Crystal; Case; Method; Remark; Result
cluster of 6 Ru atoms on a single layer of 1T-HfS2; lowest-energy structure lying parallel to the surface; r2SCAN+rVV10; the flat form isn't level; "shortest Ru-Ru distance within the cluster 2.56 Å; shortest distance to a surface S atom 2.18 Å; net Bader charge on the cluster 0.43 e; net Hirshfeld spin moment on the cluster 0.2 μB; adhesion energy against the free cluster frozen in this shape (positive if bound) 12.61 eV"
clean (100)-oriented TiN surface; "tricarbonyl(1,3-cyclohexadiene)ruthenium adsorbed on a full inhibitor layer of acetic acid (bound by AcOH → C2H3O2* + ½ H2; 5.6 per nm²), less one molecule per cell,, surface cell area 1.78 nm²"; rev-vdW-DF2//r2SCAN+rVV10; not checked against measurements; molecular adsorption energy (negative if bound) -1.01 eV
Ta(NtBu)(NEt2)3 adsorbed on hydroxylated monoclinic HfO2(-111), with 2.3 terminal OH and 2.3 bridging OH per nm²; molecularly adsorbed at 0.57 per nm²; r2SCAN+rVV10; at best metastable, as a reacted form is lower in r2SCAN+rVV10; "deformation energy of the surface 0.05 eV; deformation energy of the adsorbate 0.08 eV; interaction energy of the deformed adsorbate and surface -1.68 eV; nonlocal dispersion term of the adsorption energy -1.05 eV"
parallel bilayer of PtSe2 midway between AbC AbC and AbC BcA stacking; site letters run upward through the stack, cations lowercase and anions uppercase; DFT-LDA; "not checked against measurements; rough, as the gap is nearly or fully closed"; "energy relative to AbC AbC stacking 99.51 meV per unit cell; interlayer spacing between the facing atomic planes 2.883 Å"
gas-phase dissociative ionization e⁻ + WOCl4(NHMe2) → WCl4(NHMe2) + O⁺ + 2 e⁻; -; ωB97M-V//ωB97X-D3(BJ); not checked against measurements; thermochemical threshold energy at 0 K 19.27 eV
low-density a-InGaZnO4 model with ρ = 4.75 g·cm⁻³; "O atom (bonded to 2 Ga and 1 Zn; 2.75 Å from the defect) at an O vacancy holding two H (charge +2; as one H on metal and a hydroxyl; the missing O was bonded to 1 Ga and 2 Zn; nearest metals Ga at 1.8 Å, Zn at 2.5 Å, Zn at 2.8 Å, In at 3.1 Å and Ga at 3.7 Å)"; r²SCAN; "not checked against measurements; a learned potential made the glass; without the cell's charged background, about 0.2 eV higher per unit of positive charge; with the core hole its sign may differ"; "initial-state O 1s binding-energy shift (relative to its element's mean in the defect-free film) 1.46 eV; initial-state O 1s binding-energy shift (relative to the same atom without the defect) 0.22 eV"
first transition state in the aqueous cleavage of the Si-O bond of Si(OSiH3)2(NH2)-OSiH3 (a cluster model of silicon oxynitride) by OH⁻; "3 further explicit waters, etchant at 1 mol/L, associative path; at this point: Si-O forms"; B3LYP-D4/C-PCM; -; "Si-O distance (bond to the leaving group) 1.643 Å; magnitude of the imaginary frequency 123 cm-1; Si-O distance (forming bond) 2.509 Å; angle between the forming bond and the bond to the leaving group 82 degrees"
a (001) superlattice of rutile TiO2 and HfO2; 2 and 1 cation planes in turn, stress-free, space group P21/c, the ideal rutile cell's axes a ≤ b; PBEsol on r2SCAN+rVV10 geometries; "not checked against measurements; the rutile cell can't hold a distortion that may lower it; functionals give different space groups"; "mean Born effective charge of Ti along a 6.03 e; mean Born effective charge of Ti along b 6.10 e; mean Born effective charge of Ti along c 7.15 e; mean Born effective charge of Hf along a 5.76 e; mean Born effective charge of Hf along b 5.79 e; mean Born effective charge of Hf along c 6.86 e"
free pair of neutral strontium and cadmium atoms; lowest-energy state found, separate α and β spatial orbitals; scalar-relativistic r2SCAN; -; "net number of unpaired spins (0.3 Å apart) 2; net number of unpaired spins (0.35 Å apart) 2; net number of unpaired spins (0.45 Å apart) 4; net number of unpaired spins (0.5 Å apart) 2; net number of unpaired spins (0.6 Å apart) 4; net number of unpaired spins (0.7 Å apart) 2"
interstitial C at the (211) twin boundary in θ-CuAl2; solute concentration per unit boundary area: 2.71 nm⁻²; PBEsol + Landauer transport; "the same calculation in r2SCAN missed its lab check on pure metals' clean boundaries; may include another fault beside the boundary; the solute changed the boundary's structure; may not be converged"; "specific resistance added to the clean boundary's 0.174 fΩ m²; specific resistance 1.04 fΩ m²; mean electron reflection probability 50.7 %; Landauer conductance per area 0.4867 ×10¹⁵ S/m²"
bare RuAl(110); "surface Ru atom (bonded to H, 6 Al and 4 Ru; level with the adsorbate-free surface's top heavy atom; one of 2 alike) beside reacted B2H6 (split into B2H4 (on Ru) and 2 × H (on Ru)), coverage 1.00 per nm²"; r2SCAN ΔSCF on r2SCAN+rVV10 geometries; "its lab check passed, but had no case like this; other products may be lower"; "core-level Ru 3d5/2 binding-energy shift (relative to the substrate's own line) -0.07 eV; initial-state part of the Ru 3d5/2 shift (relative to the substrate's own line) -0.04 eV; final-state (screening) part of the Ru 3d5/2 shift (relative to the substrate's own line) -0.03 eV"
gaseous Ga(NEt2)3⁻; doublet, anion of: tris(diethylamido)gallium; ωB97X-D3(BJ); -; "Ga-N distance (center to ligand) 1.946 Å; smallest N-Ga-N angle 104 degrees; largest N-Ga-N angle 112 degrees"